formula & symmetry & functional & result \\
\hline
cesium magnesium iron chloride CsMgFe2Cl8 & #2 & HSE06 & calculated band gap 1.5 eV \\
radium lanthanum protactinium oxide Ra2LaPaO6 & #225 & r²SCAN shifted to the HSE06 gap+SOC & direct optical absorption onset E_onset at 10 μm⁻¹ 6.21 eV; direct absorption coefficient at 589 nm 0.00 per μm; photovoltaic efficiency limit of a 0.5 μm film from direct optical transitions 0.0 % \\
potassium lutetium arsenide K3LuAs2 & #72 & HSE06 & calculated band gap 1.5 eV \\
Pt2AuB2 & I4/mmm & r2SCAN & zz component of the B electric-field-gradient tensor in its principal axis system -0.97 ×10²¹ V/m²; B-site field-gradient asymmetry parameter 0.00; magnitude of CQ(B) 0.949 MHz; position of the highest-frequency peak in the boron NQR spectrum 0.475 MHz \\
tungsten chromium boride WCr2B4 & #71 & r2SCAN & small-sphere absorption in water over the 400–700 nm range 15 μm²/μm³; small-sphere absorption in water over the 700–1350 nm range 3.7 μm²/μm³ \\
Rb2NpCl6 & Fm-3m & r²SCAN+rVV10 & B0 17 GPa \\
cobalt nickel silicide CoNi3Si4 & #11 & r2SCAN & number of electrons in occupied 3d states per Co atom 8.1; centre of gravity of the occupied Co 3d states with respect to the Fermi energy -2.23 eV; number of electrons in occupied 3d states per Ni atom 8.9; centre of gravity of the occupied Ni 3d states with respect to the Fermi energy -2.95 eV; number of electrons in occupied 3p states per Si atom 2.9; centre of gravity of the occupied Si 3p states with respect to the Fermi energy -4.60 eV \\
lanthanum gold silicide La2Au3Si & #69 & r2SCAN & average Bader volume of La 21.7 Å3; average Bader volume of Au 26.4 Å3; average Bader volume of Si 20.7 Å3 \\